Calculated properties

| formula | space group | system | functional | formation enthalpy [eV/atom] |
|---|---|---|---|---|
| In2WN4 | R-3 | - | r2SCAN | -0.20 |
| BaCuGe | P63/mmc, hexagonal | - | PBEsol | -0.36 |
| defect chalcopyrite HgAl2S4 | - | - | r2SCAN+rVV10 | -0.99 |
| Sr5Bi2Te2 | P21/c | - | r2SCAN+rVV10 | -1.52 |
| Ni2Ir3Zn3 | Cmmm, orthorhombic | - | r2SCAN | -0.08 |
| Sr5Ge2 | C2/c | - | r2SCAN | -0.51 |
| HfAuIn | F-43m | - | PBEsol | -0.44 |
| MnAl2 | I4/mmm, tetragonal | treated as non-magnetic | r2SCAN | -0.06 |